{"formula": "TlAgMoO5", "sg": "#15", "xc": "r2SCAN", "calculated SOC-corrected minimum direct gap [eV]": 1.47}
{"formula": "C12H11IN2O", "sg": "#2", "xc": "r2SCAN+rVV10", "calculated SOC-corrected minimum direct gap [eV]": 3.26}
{"formula": "ordered CdTe0.75S0.25", "sg": "#31", "xc": "r2SCAN+rVV10", "calculated SOC-corrected minimum direct gap [eV]": 1.03}
{"formula": "Ac2Pa2O7", "sg": "#227", "xc": "r2SCAN", "calculated SOC-corrected minimum direct gap [eV]": 0.24}
{"formula": "TlAsBr4", "sg": "#15", "xc": "r2SCAN+rVV10", "calculated SOC-corrected minimum direct gap [eV]": 2.33}
{"formula": "KNaPdTe2", "sg": "#36", "xc": "r2SCAN+rVV10", "calculated SOC-corrected minimum direct gap [eV]": 1.28}
{"formula": "CsTlHfBr6", "sg": "#163", "xc": "r2SCAN+rVV10", "calculated SOC-corrected minimum direct gap [eV]": 3.47}
{"formula": "LuBiTe3", "sg": "#160", "xc": "r2SCAN+rVV10", "calculated SOC-corrected minimum direct gap [eV]": 0.07}
{"formula": "HfAuAl", "sg": "#216", "xc": "r2SCAN", "calculated SOC-corrected minimum direct gap [eV]": 1.01}
{"formula": "TlNbCl6", "sg": "#15", "xc": "r2SCAN+rVV10", "calculated SOC-corrected minimum direct gap [eV]": 2.36}
{"formula": "RhPoCl", "sg": "C2/m", "xc": "r2SCAN+rVV10", "calculated SOC-corrected minimum direct gap [eV]": 0.89}
{"formula": "Cs2KIrCl6", "sg": "#225", "xc": "r2SCAN+rVV10", "calculated SOC-corrected minimum direct gap [eV]": 2.14}